1. monoclinic HfO2 [P21/c], Li on Hf's site, charge -3, no free-carrier scattering, 1e20 defects/cm³, averaged over directions: r2SCAN + T-matrix and Boltzmann transport (remark: this method missed its lab check on dopants that give free carriers; the defect's scattering is probably a little low; the host's anharmonic force constants fit less well than usual; rough, as an atom is too loosely held to be harmonic) κ_lat(200 K) 12.8 W/(m K), κ_lat(400 K) 7.44 W/(m K), κ_lat(600 K) 5.41 W/(m K)
2. aluminium nitride, interstitial oxygen, net charge -2 e: r2SCAN q_Bader(Al) averaged over 2 atoms 4.1 Å from the defect center 2.39 e
3. transition state for C penetration into the Mo(110) surface, C areal density 1.8 nm⁻², path endpoints: lowest-energy sites on the surface and up to 2.15 Å below it: rev-vdW-DF2 ν_⊥(C) (lower of two modes perpendicular to the path, fixed host) 518 cm^-1, higher of the two C vibrational frequencies perpendicular to the path (host atoms fixed) 634 cm^-1
4. tricarbonyl(2,3-dimethylbutadiene)ruthenium adsorbed on W(110), with half a layer of O in threefold hollows (2×1), coverage 0.88 per nm², intact: rev-vdW-DF2 (remark: at best metastable, as a reacted form is lower in r2SCAN+rVV10) min. d(C–W), adsorbate C to surface W 2.19 Å
5. Si(100)-(2×1), with one H on each dimer atom, reaction Si-H* + aniline → Si-NHPh* + H2, 1.18 nm² cell: r2SCAN+rVV10 H-H separation at the saddle point (bond formed in the reaction) 1.48 Å, N–Si separation at the saddle point for the bond that forms 1.92 Å, Si–H separation at the saddle point for the bond that breaks 2.23 Å, N–H separation at the saddle point for the bond that breaks 1.08 Å, minimum possible magnitude of the transition state's imaginary frequency 374 cm^-1
6. amorphous indium gallium zinc oxide with an atomic ratio of In:Ga:Zn = 2:1:2, O atom (neighbours Zn at 1.96 Å (which has 4 O), In at 2.08 Å (5 O), In at 2.09 Å (6 O); 3.01 Å from the defect) at an O vacancy (charge 0; the missing O was bonded to 1 In and 2 Ga; nearest metals Ga at 1.6 Å, Ga at 1.6 Å, In at 2.7 Å, Ga at 3.2 Å and Zn at 3.3 Å), 1 eV broadening, energies calibrated against the measured ZnO peak: r2SCAN with half a core hole (remark: such values missed their lab check; a learned potential made the glass) O K-edge onset energy (σ = 0.25 Mb) 530.95 eV, center of gravity of the O K-edge absorption from 528 to 548 eV 538.45 eV, energy position of peak 1 of 2 in the O K-edge X-ray absorption near-edge structure 533.9 eV, E_peak (O K-edge XAS, 2nd of 2 peaks) 537.9 eV
7. polar orthorhombic (Pca21) HfO2 with Si on 6.25% of the cation sites, (001) film, -1% biaxial strain, Hf30Si2O64 SQS cell, homogeneous polarization switching via the tetragonal phase: r2SCAN (remark: not checked against measurements; the tetragonal structure is distorted) ferroelectric switching barrier 49.0 meV per formula unit, energy difference between the reversed and initial states at fixed dopant positions 12.1 meV per formula unit, switched charge density along c divided by two (P_s) 44.6 μC/cm²
8. free-standing ZrO2 slab (parent phase: polar orthorhombic Pca21, orientation: (001), cation layers: 6), 2 NH3 added per 27 Å² cell on each of the two surfaces, polar c axis, (+) and (−) faces those of the as-cut slab: r2SCAN+rVV10 (remark: not checked against measurements; the film left that phase as it relaxed, and what it became depends on the search) excess normal force per unit width per face along the 5.06 Å cell edge (positive in tension) -9.59 N/m, surface excess stress per side of the slab, at right angles to the 5.06 Å cell axis (negative if compressive) -6.18 N/m, absolute in-plane excess shear stress per surface parallel to the 5.06 Å cell edge 0.36 N/m
9. beta-gallium sesquioxide, carbon-carbon pair (C_O–C_O), ground-state configuration in each charge state: HSE06 (remark: not checked against measurements) Ω_rel for q = +2 with E_F at the valence-band maximum 8.9 Å³, relaxation volume in charge state +2 with the Fermi level at the conduction band minimum 23.7 Å³, slope of defect formation energy vs. (001) biaxial tensile strain, charge state +2, Fermi level at VBM -59 meV/%, rate of change of formation energy with axial tensile strain, stress applied along [100] only, charge +2, electron chemical potential at the valence band maximum 57 meV/%
10. Si0.5Ge0.5(100)-(2×1) slab with one H adsorbed on each atom of the surface dimers, full inhibitor layer of aniline (bound by aniline → C6H6N* + H*, opening a bond of the surface), in-plane cell area 1.22 nm², areal density of 3.3 molecules/nm²: r2SCAN+rVV10 (remark: this layer may not form) mean N–Si bond distance between adsorbate and surface 1.75 Å, mean net Bader charge of the largest adsorbed fragment per molecule -0.79 e, change in the surface-normal dipole moment per cell compared with the uninhibited surface, positive if its positive end is on the vacuum side 0.11 e Å
11. gas-phase dissociation Si(GeH3)(OMe)3⁺ → Si(GeH3)(OMe)2 + OCH3⁺ (rearranged): ωB97M-V//ωB97X-D3(BJ) (remark: not checked against measurements) ΔE of dissociation at 0 K 3.72 eV
12. the reaction COH* → OH* + C* on Ru/Si-terminated CsCl-type RuSi(110): harmonic transition-state theory on optB88-vdW//rev-vdW-DF2 (remark: the same calculation in rev-vdW-DF2 missed its lab check on barriers; the surface itself rearranges; a lower minimum than the products' lies just after the saddle) 300 °C reverse rate constant per site at unit coverages, log10(k/s⁻¹) 0.8